Simulation summary

Q: What does r2SCAN give for LiPuRuRh intermetallic [F-43m, no. 216]?
A: The μ_0M_s is 0.74 T and the spin polarization ratio at the Fermi level is 93 %.

Task: estimate the r2SCAN result for the lanthanum yttrium scandium oxide LaY3Sc4O12 [Pm, no. 6].
Answer: enthalpy of formation -3.84 eV atom⁻¹

Task: estimate the r2SCAN result for MgZrAl intermetallic [P-62m, no. 189].
Answer: shortest Mg–Al distance 2.80 angstrom and shortest Zr–Al distance 2.97 angstrom

Q: What does r²SCAN with spin–orbit coupling give for MgInGaO4 [Imma]?
A: The valence-band spin splitting is 0.00 meV, the valence-band spin-splitting coefficient α is 0.00 eV Å, the CB spin splitting is 0.00 meV and the conduction-band spin-splitting coefficient α is 0.00 eV Å.

Task: estimate the r2SCAN result for LaAu2ZnGa intermetallic [I-4m2, no. 119] (remark: metallic, and in good metals electrons carry most of the heat).
Answer: ratio of bulk modulus to shear modulus 6.38, vl 3.35 km/s, S-wave velocity VS 1.20 km/s, Debye velocity 1.37 km/s, Debye temperature 148 K and lower limit of lattice thermal conductivity 0.42 W/mK

Task: estimate the r2SCAN result for Ti2FePdBi2 intermetallic [I-42d, no. 122].
Answer: CBM effective mass 2.10 m_e

Q: What does r²SCAN+rVV10 give for C9H16DyNaO9 [P-1, no. 2]?
A: The elastic constant C11 is 41.9 GPa, the elastic constant C12 is 9.8 GPa, the elastic constant C13 is 6.0 GPa, the elastic constant C22 is 37.2 GPa, the elastic constant C23 is 7.6 GPa and the elastic constant C33 is 17.3 GPa.

Q: What does r²SCAN+U give for CaZnMn(AsO4)2(OH)·H2O [P1]?
A: The highest spin moment in any atom-centred sphere is 3.34 μB.

Task: estimate the r²SCAN+U result for the calcium manganese oxide CaMnO3 [I4/mcm, no. 140].
Answer: CBM effective mass 0.65 m_e

Q: What does r2SCAN give for Y2NiIr3Ga4 intermetallic [P-4m2, no. 115]?
A: The CIE L* is 79, the CIELAB a* is 1, the CIE 1976 b* coordinate is 0.00 and the metric chroma C*ab is 1.

Q: What does r²SCAN+U+rVV10 give for TlBiMn2Cl8 [P-1]?
A: The shortest Mn–Cl distance is 2.42 angstrom, the shortest Bi–Cl distance is 2.70 angstrom and the shortest Tl–Cl distance is 3.08 angstrom.

Task: estimate the r²SCAN+rVV10 result for AuGeBi [C2, no. 5].
Answer: Fermi-level DOS including spin-orbit effects 0.14 per eV per atom

Q: What does r²SCAN+rVV10 give for the thallium silver protactinium selenide Tl3Ag2PaSe6 [C2/m, no. 12]?
A: The Re(ε) at 633 nm is 7.3 and the dielectric loss factor ε″ at 633 nm wavelength is 9.8.

Task: estimate the r2SCAN result for Bi2BrF5 [Immm].
Answer: convex hull distance ΔE_hull 34 meV atom⁻¹, E_coh 3.57 eV atom⁻¹, crystal density 7.45 g/cm^3 and formation enthalpy with spin-orbit coupling -2.133 eV atom⁻¹

Q: What does r²SCAN+rVV10 shifted to the HSE06 gap give for the sodium lithium protactinium telluride Na3LiPa2Te6 [C2/m, no. 12]?
A: The n(0) is 2.44, the clamped-ion dielectric permittivity ε(∞) is 5.96, the optical constant n at 589 nm is 2.63, the long-wavelength birefringence is 0.134, the optical birefringence at 589 nm is 0.186 and the photon energy hν at the 1 per micron onset of direct absorption is 2.26 eV.

Task: estimate the r2SCAN result for the samarium nickel silicide SmNiSi2 [Cmcm, no. 63].
Answer: ε2^inter(3 eV) 14 and ε2^inter(5 eV) 9.3

Q: What does r2SCAN give for Sr2RhTeO6 [C2/m, no. 12]?
A: The elastic constant C46 is 5.5 GPa.

Task: estimate the r²SCAN+U result for the barium dysprosium iron oxide BaDyFe4O7 [P1, no. 1].
Answer: non-4f contribution to the total magnetic moment 1 μB per formula unit and μ₀M (excl. 4f moments) 0.065 T

Q: What does r2SCAN give for the lanthanum ruthenium palladium nitride La2RuPdN [P4/mmm, no. 123]?
A: The CIE L* is 78, the CIELAB a* is 0.00, the CIE 1976 b* coordinate is 11 and the metric chroma C*ab is 11.

Q: What does r2SCAN give for Pr2Ni2In intermetallic [P4/mbm, no. 127]?
A: The occupation n_5d per Pr atom is 2.4, the centre of gravity of the occupied Pr 5d states with respect to the Fermi energy is -2.10 eV, the occupation n_3d per Ni atom is 8.9, the centre of gravity of the occupied Ni 3d states with respect to the Fermi energy is -1.65 eV, the occupation n_5s per In atom is 1.2 and the centre of gravity of the occupied In 5s states with respect to the Fermi energy is -5.71 eV.

Task: estimate the r2SCAN result for YMgAu intermetallic [P-62m, no. 189].
Answer: elastic constant C11 103 GPa, elastic constant C12 56.4 GPa, elastic constant C13 69.3 GPa, elastic constant C33 92.7 GPa and elastic constant C44 41.1 GPa

Q: What does r²SCAN+rVV10 give for PtTeCl [P4_2/mmc, no. 131]?
A: The occupation n_5d per Pt atom is 8.7, the centre of gravity of the occupied Pt 5d states with respect to the Fermi energy is -4.09 eV, the occupation n_5s per Te atom is 1.9, the centre of gravity of the occupied Te 5s states with respect to the Fermi energy is -12.39 eV, the occupation n_5p per Te atom is 3.9 and the centre of gravity of the occupied Te 5p states with respect to the Fermi energy is -4.42 eV.

Q: What does r²SCAN+rVV10 give for C14H18N2O4 [P-1, no. 2]?
A: The average partial charge on carbon by Bader partitioning is 0.34 e, the average partial charge on hydrogen by Bader partitioning is 0.14 e, the average partial charge on oxygen by Bader partitioning is -1.27 e and the average partial charge on nitrogen by Bader partitioning is -1.10 e.

Q: What does r2SCAN give for ScMgAgIn intermetallic [F-43m, no. 216]?
A: The shortest Mg–Ag distance is 2.98 angstrom, the shortest Mg–In distance is 2.98 angstrom and the shortest Sc–Ag distance is 2.98 angstrom.

Task: estimate the r²SCAN+U+rVV10 result for Cs2InTiCl6 [Immm].
Answer: centroid of the occupied Ti 3d PDOS (E_VBM = 0) -2.49 eV, occupation n_3p per Cl atom 5.6 and centroid of the occupied Cl 3p PDOS (E_VBM = 0) -3.16 eV

Q: What does r2SCAN give for ErCu(TeO3)2Cl [P2_1/c, no. 14] (remark: 4f levels left out)?
A: The convex hull distance ΔE_hull is 0.0 meV atom⁻¹, the crystal density is 5.73 g/cm^3 and the non-4f contribution to the total magnetic moment is 0.00 μB per formula unit.

Q: What does r2SCAN give for Y4Zn2InAl [R-3m]?
A: The mean Y Bader volume is 17.9 Å^3, the mean Zn Bader volume is 26.4 Å^3, the mean In Bader volume is 35.1 Å^3 and the mean Al Bader volume is 31.8 Å^3.

Q: What does r2SCAN give for BaZnGa intermetallic [P-1, no. 2]?
A: The occupation n_4p per Ga atom is 3.2 and the centre of gravity of the occupied Ga 4p states with respect to the Fermi energy is -1.80 eV.

Q: What does r2SCAN give for the rubidium yttrium niobium oxide Rb3YNb2O8 [P-3m1, no. 164]?
A: The convex hull distance ΔE_hull is 0.0 meV atom⁻¹, the E_coh is 5.83 eV atom⁻¹ and the crystal density is 4.18 g/cm^3.

Task: estimate the r2SCAN result for K2CaP2O6 [C2/m, no. 12].
Answer: average partial charge on potassium by Bader partitioning 0.87 e, average partial charge on calcium by Bader partitioning 1.66 e, average partial charge on phosphorus by Bader partitioning 3.03 e and average partial charge on oxygen by Bader partitioning -1.58 e

Q: What does r2SCAN give for Y6PdZn [I4/mmm]?
A: The enthalpy of formation is -0.27 eV atom⁻¹.

Q: What does r2SCAN give for Pd5Ga3 intermetallic [Cmmm, no. 65]?
A: The ρ × λ (worst axis) is 16.5 ×10⁻¹⁶ Ω m².